SnSiO3 (space group Pm-3m) | DFT (PBE) | average electron effective mass: 0.30 m₀
ordered Zr0.5Ti0.5O2 (space group Pmmm), -1% [001] uniaxial strain | rigid-ion Morse (force field) | total energy per atom referenced to zero strain: 1.577 meV/atom | σ (uniaxial, tension positive): -4.332 GPa